{"compound": "Fe2RuCr", "space_group": "P4/mmm", "method": "DFT (LDA)", "remark": "doubtful", "density of states N(E) averaged over approximately E_F ± 0.2 eV [states/eV per atom]": 1.232, "mean magnitude of the group velocity on the Fermi surface [10⁵ m/s]": 3.398, "electron spin polarization in an energy window around E_F [%]": -29.65, "maximum spin magnetic moment on a single atom [μB]": 1.022}
{"compound": "Li4MgP2", "space_group": "Cmmm", "method": "rev-vdW-DF2", "density of states N(E) averaged over approximately E_F ± 0.2 eV [states/eV per atom]": 0.252}
{"compound": "MnIr2Al3", "space_group": "P4/mmm", "system": "-1.2% biaxial strain in the (110) plane", "method": "vdW-DF-cx", "density of states N(E) averaged over approximately E_F ± 0.2 eV [states/eV per atom]": 0.442, "electron spin polarization in an energy window around E_F [%]": -72.09, "maximum spin magnetic moment on a single atom [μB]": 1.568}
{"compound": "AlCo7", "space_group": "Fm-3m", "method": "OFR2", "density of states N(E) averaged over approximately E_F ± 0.2 eV [states/eV per atom]": 0.927, "electron spin polarization in an energy window around E_F [%]": -57.10, "maximum spin magnetic moment on a single atom [μB]": 1.644}
{"compound": "MoNb2TiO6", "space_group": "R3", "system": "cell parameters taken from TiV2MoO6", "method": "DFT-PBEsol", "density of states N(E) averaged over approximately E_F ± 0.2 eV [states/eV per atom]": 0.493, "electron spin polarization in an energy window around E_F [%]": 7.16, "maximum spin magnetic moment on a single atom [μB]": 0.612}
{"compound": "GaIn3N2Sb2", "space_group": "Pm", "method": "hybrid DFT (HSE06)", "remark": "doubtful: the average over energy may be far from the value at the Fermi level itself, and can even change the other way", "density of states N(E) averaged over approximately E_F ± 0.2 eV [states/eV per atom]": 0.238}
{"compound": "MoV2Ge2", "space_group": "P4/mbm", "method": "rVV10", "density of states N(E) averaged over approximately E_F ± 0.2 eV [states/eV per atom]": 0.928}
{"compound": "Sr5Ag", "space_group": "P4/mmm", "system": "+2% biaxial strain in the (100) plane, other dimensions held", "method": "r2SCAN+SOC", "density of states N(E) averaged over approximately E_F ± 0.2 eV [states/eV per atom]": 1.130}
{"compound": "FeSi-type chromium monosilicide", "method": "M06-SX", "density of states N(E) averaged over approximately E_F ± 0.2 eV [states/eV per atom]": 0.345}
{"compound": "Cu3AuSn6", "space_group": "R-3m", "method": "DFT-PBEsol", "density of states N(E) averaged over approximately E_F ± 0.2 eV [states/eV per atom]": 0.412, "G_VRH [GPa]": 23.29, "VRH Young's modulus [GPa]": 63.76, "elastic stiffness coefficient c11 [GPa]": 109.0, "elastic stiffness coefficient c12 [GPa]": 67.78, "elastic stiffness coefficient c13 [GPa]": 63.94}
{"compound": "AlB2-type ZrB2", "space_group": "P6/mmm", "method": "DFT (r2SCAN)", "density of states N(E) averaged over approximately E_F ± 0.2 eV [states/eV per atom]": 0.104}
{"compound": "Al4RhRu2", "space_group": "R-3m", "method": "LAK", "density of states N(E) averaged over approximately E_F ± 0.2 eV [states/eV per atom]": 0.388}
{"compound": "SmSeF", "space_group": "P4/nmm", "system": "cell parameters taken from SmSF", "method": "DFT (r2SCAN)", "density of states N(E) averaged over approximately E_F ± 0.2 eV [states/eV per atom]": 0.813, "electron spin polarization in an energy window around E_F [%]": 88.89, "maximum spin magnetic moment on a single atom [μB]": 5.009}
{"compound": "Al2CuCo", "space_group": "I4/mmm", "method": "revTPSS", "density of states N(E) averaged over approximately E_F ± 0.2 eV [states/eV per atom]": 0.487}
{"compound": "RuNb3", "space_group": "Cmcm", "method": "DFT-PBEsol", "density of states N(E) averaged over approximately E_F ± 0.2 eV [states/eV per atom]": 0.608}
{"compound": "niobium (Nb)", "system": "(110)-plane biaxial strain: +0.8%", "method": "AM05", "density of states N(E) averaged over approximately E_F ± 0.2 eV [states/eV per atom]": 1.565, "mean magnitude of the group velocity on the Fermi surface [10⁵ m/s]": 5.452}
{"compound": "GaMn3", "space_group": "Pmm2", "method": "DFT-PBEsol", "remark": "doubtful", "density of states N(E) averaged over approximately E_F ± 0.2 eV [states/eV per atom]": 1.168, "mean magnitude of the group velocity on the Fermi surface [10⁵ m/s]": 1.853, "electron spin polarization in an energy window around E_F [%]": 16.70, "G_VRH [GPa]": 68.10, "VRH Young's modulus [GPa]": 176.6, "maximum spin magnetic moment on a single atom [μB]": 1.868, "experiment": "GaMn3 (D0_22, I4/mmm): ordered moment = 3.29 μB (for Mn, 2b site, total magnitude, tilted 21 deg from c-axis, neutron diffraction)"}
{"compound": "In3Ir4Fe", "space_group": "P4/mmm", "method": "DFT (r2SCAN)", "density of states N(E) averaged over approximately E_F ± 0.2 eV [states/eV per atom]": 0.359, "electron spin polarization in an energy window around E_F [%]": -29.62, "maximum spin magnetic moment on a single atom [μB]": 3.515, "μ_orb of the most magnetic element [μB]": 0.102}
{"compound": "Hf2S3Te", "space_group": "P3m1", "method": "DFT (LDA)", "density of states N(E) averaged over approximately E_F ± 0.2 eV [states/eV per atom]": 0.249}
{"compound": "Sn4Se3Te", "space_group": "Pm", "system": "on the lattice of Ge4Se3Te", "method": "DFT (LDA)", "density of states N(E) averaged over approximately E_F ± 0.2 eV [states/eV per atom]": 0.070}
{"compound": "InCu2AuCo2", "space_group": "P3m1", "method": "DFT (LDA)", "density of states N(E) averaged over approximately E_F ± 0.2 eV [states/eV per atom]": 1.132, "electron spin polarization in an energy window around E_F [%]": -61.54, "maximum spin magnetic moment on a single atom [μB]": 1.052}
{"compound": "Mo4RuNb", "space_group": "Cmmm", "method": "DFT-PBEsol", "density of states N(E) averaged over approximately E_F ± 0.2 eV [states/eV per atom]": 0.904, "G_VRH [GPa]": 106.8, "VRH Young's modulus [GPa]": 282.6, "polycrystalline Poisson's ratio ν (Hill average)": 0.324, "aggregate compressional wave velocity V_P [km/s]": 6.268, "transverse elastic wave velocity in the polycrystal [km/s]": 3.202}
{"compound": "Mn3PtNi2", "space_group": "Cmmm", "method": "SCAN", "remark": "not the ground state", "density of states N(E) averaged over approximately E_F ± 0.2 eV [states/eV per atom]": 0.330, "electron spin polarization in an energy window around E_F [%]": -3.47, "maximum spin magnetic moment on a single atom [μB]": 3.825}
{"compound": "scandium phosphide (ScP)", "space_group": "P63/mmc", "method": "hybrid DFT (HSE06)", "density of states N(E) averaged over approximately E_F ± 0.2 eV [states/eV per atom]": 0.072}